Computed values

Compound; Case; Theory; Remark; Result
reaction Cu(CF3C(O)CC(CF3)O)(vtms)* → Cu(vtms)* + CF3C(O)CC(CF3)O* on Al-terminated θ-CuAl2(001); vtms: vinyltrimethylsilane, SiC5H12; rev-vdW-DF2; this method puts whole depositions too far uphill; reaction energy relative to isolated adsorbed species, without coadsorbate interactions -0.46 eV
N–Si bond cleavage in adsorbed SiN, leaving N* and Si*, on tetragonal MoSi2(112) with Si termination; -; RPBE//rev-vdW-DF2; "not checked against measurements; the surface itself rearranges"; reaction energy relative to isolated adsorbed species, without coadsorbate interactions -0.04 eV
bare amorphous InGaZnO4; "reaction Hf(NMe2)3* → Hf(NMe2)2* + NMe2* (further dissociation; following Hf(NMe2)4 → Hf(NMe2)3* + NMe2*; the grafted Hf is bonded to two O of the surface), 1.16 nm² cell"; HSE06-D3(BJ)//r2SCAN+rVV10; "not checked against measurements; one patch of a glass that a learned potential made; other bonds change too; the initial surface has a lower form"; ΔE_rxn 0.14 eV
Cu2O(100) model of the Cu native oxide, with 5.6 bridging OH sites per nm²; "reaction [C5H7O2]* + Ru(tmm)(CO)3 → [C5H7O2]Ru(tmm)(CO)2* + CO (Ru(tmm)(CO)3 = tricarbonyl(trimethylenemethane)ruthenium) at a full inhibitor layer of acetylacetone (enol) (bound by Hacac + OH* → C5H7O2* + H2O; 2.8 per nm²), lateral cell area: 1.43 nm²"; optB88-vdW//r2SCAN+rVV10; "not checked against measurements; the separated products may be too high"; E(separated products) − E(separated reactants) 1.08 eV
β-Si3N4(0001) surface terminated with 6.0 OH nm⁻² and 6.0 NH nm⁻²; reaction O-H* + Ru(cymene)(chd) → O-Ru(cymene)(chd·H)* (Ru(cymene)(chd) = (1,3-cyclohexadiene)(p-cymene)ruthenium), lateral cell area: 1.50 nm²; r2SCAN+rVV10; "not checked against measurements; the slab has a lower form"; reaction energy with the products still adsorbed, referenced to the separated reactants -0.40 eV
ring opening of adsorbed cyclo[BBB] to adsorbed BBB on Ir(211); -; RPBE//rev-vdW-DF2; not checked against measurements; reaction energy relative to isolated adsorbed species, without coadsorbate interactions -0.67 eV
splitting of chemisorbed CoH(PF3) into adsorbed Co(PF3) and a hydrogen adatom on Si-terminated CoSi2(111); -; optB88-vdW//rev-vdW-DF2; this method puts whole depositions too far uphill; reaction energy relative to isolated adsorbed species, without coadsorbate interactions -0.24 eV
Pt(111) with a terrace F density of 0.9 per nm²; etch step *PtF5 + *F → PtF6(g) (the Pt is an adatom, and takes F from the terrace), lateral cell area of 1.07 nm²; rev-vdW-DF2//r2SCAN+rVV10; "not checked against measurements; its electronic state is in doubt"; ΔEr to the lowest-energy adsorbed product found 0.11 eV
surface step MoCl2* + H* → MoCl* + HCl* on the (110) face of molybdenum; -; optB88-vdW//rev-vdW-DF2; this method puts whole depositions too far uphill; reaction energy relative to isolated adsorbed species, without coadsorbate interactions 2.53 eV
Ge(100)-(2×1), with one Br on each dimer atom; "etch step (*Ge)GeBr3 → *GeBr + GeBr2(g) (GeBr2 leaving; once the site has reacted with 2 Br2), 1.28 nm² cell"; r2SCAN+rVV10; "this method missed its lab check on desorption; includes the strain of a crowded layer; may include the relief of strain in an etched pit; other bonds change too"; "rxn energy (to sep. products) -0.21 eV; desorption energy of the gas-phase product 0.38 eV"
Ta(NH)I* decomposition to TaI* and NH* over the N-terminated (10-11) facet of epsilon-TaN; -; optB88-vdW//rev-vdW-DF2; this method puts whole depositions too far uphill; reaction energy relative to isolated adsorbed species, without coadsorbate interactions 0.33 eV
reaction Al(EtCp)Cl2* → AlCl2* + (EtCp)* on Al-terminated RuAl(100); -; rev-vdW-DF2; this method puts whole depositions too far uphill; reaction energy relative to isolated adsorbed species, without coadsorbate interactions 0.42 eV